DFT results

WC gives MnGaGe in P4/nmm (+1.2% (001) biaxial strain) a DOS within ~0.2 eV of E_F of 0.654 states/eV per atom, a spin polarisation near the Fermi level of -58.68 %, a largest on-site spin moment of 1.702 Bohr magnetons, a magnetocrystalline anisotropy energy (positive for an easy axis) of 0.090 meV atom⁻¹, a magneto-crystalline anisotropy energy (MAE) per volume (positive values favour an easy axis) of 0.973 MJ/m³ and an orbital magnetic moment of the most magnetic element of 0.033 Bohr magnetons. In experiments on unstrained MnGaGe (Cu2Sb type, P4/nmm), the ordered moment is 1.66 μB (for Mn, M(I) site).